{"compound": "α-quartz SiO2", "space_group": "P3221", "system": "Cr on Si's site, charge -1, spin 3/2, about C2 symmetry, nucleus: O with 2 Si at 1.61 to 1.63 Å, 4.4 Å from the atom with the most spin, mean of 2 alike", "method": "HSE06", "¹⁷O A-tensor eigenvalue of smallest magnitude [MHz]": -0.34, "¹⁷O A-tensor eigenvalue of intermediate magnitude [MHz]": -0.39, "¹⁷O A-tensor eigenvalue of largest magnitude [MHz]": -0.97, "core-polarization contribution to the ¹⁷O isotropic hyperfine coupling constant [MHz]": 0.05}